the gas-phase oxidative addition Pt(CH3)2 + N2H4 → Pt(CH3)2(NH2)2 / ωB97M-V//ωB97X-D3(BJ) (remark: this method missed its lab check on transition metals' reaction enthalpies) / reaction enthalpy at 298 K: -108.0 kJ/mol / Gibbs energy of reaction at 100 °C and 1 bar: -42.6 kJ/mol / Gibbs energy of reaction at 200 °C and 1 bar: -25.5 kJ/mol / Gibbs energy of reaction at 300 °C and 1 bar: -8.7 kJ/mol / Gibbs energy of reaction at 400 °C and 1 bar: 7.7 kJ/mol
bare RuAl(110), surface Al atom (bonded to 6 Ru and 3 Al, and to Co of the adsorbate; level with the adsorbate-free surface's top heavy atom) beside intact adsorbed CoCp(CO)2, coverage 1.00 per nm² / PBEsol ΔSCF on r2SCAN+rVV10 geometries (remark: its lab check passed, but had no case like this; its calibration, in a metal, may not carry over) / core-level Al 2p3/2 binding energy (from the Fermi level, calibrated to one measured line): 71.89 eV
(101) surface of α-cristobalite SiO2 with a single-silanol density of 4.9 nm⁻², C atom (in CH3Al; bonded to 3 H and Al) of the adsorbed product of the step O-AlMe2* + H → O-AlMe* + CH4 (earlier: AlMe3 monomer binds at O-H and loses Me as CH4), 0.61 nm⁻² coverage / HSE06 ΔSCF on r2SCAN+rVV10 geometries (remark: its lab check passed, but had no case like this; the product may have lower forms) / core-level C 1s binding energy (from the vacuum level of the adsorbate-free surface, calibrated to one measured line): 289.13 eV
polar orthorhombic (Pca21) ZrO2 with Y on 6.25% of the cation sites and compensating vacancies on 1.56% of the O sites, (001) layer strained biaxially by -3%, random alloy modelled by a single Zr30Y2O63 SQS, no domain walls, long axis as 1 and polarization direction as 3, fluorite taken as the nonpolar reference / r2SCAN+rVV10 (remark: not checked against measurements) / piezoelectric constant e31: -0.16 C/m² / piezoelectric constant e32: -2.24 C/m² / piezoelectric constant e15: 0.10 C/m² / piezoelectric constant e24: 0.89 C/m²
O vacancy at the 180° domain wall on (100) in polar orthorhombic (Pca2₁) ZrO2, tetragonal mode preserved across the wall, polar layers in registry, charge state +2, defect at (0.25, 0.75, 0.25) in the nonpolar parent cell, 3-fold coordinated O site, one defect per 51 Å² of wall / r2SCAN+rVV10 (remark: not checked against measurements; the defect changes its form as the wall passes; a layer can be half reversed, so the wall's places are only nominal; the wall slides freely from some places; the fixed cell favours places midway through a step; uncorrected for its images' field, which can attract the wall) / binding energy to the wall (positive if they attract): 0.603 eV
gas-phase dissociation W(SiMe3)F5⁻ → W(SiMe3)F4 + F⁻ / ωB97M-V//ωB97X-D3(BJ) (remark: not checked against measurements) / dissociation energy at 0 K: 3.63 eV
O-site vacancy in 2:1 In:Ga amorphous oxide (cation atomic ratio), averaged over 5 sites with 3 In and 1 Ga around the O site / DFT-HSE06 (remark: a learned potential made the glass; not checked against measurements) / lowest single-hop barrier (charge +2, the vacancy moves): 0.44 eV
Ir-for-Pd substitution in suspended single-layer penta-PdS2 / dielectric-dependent range-separated hybrid r2SCAN / most stable charge with Fermi level in mid gap: 0.00 e / highest stable charge: 1 e / lowest stable charge: -1 e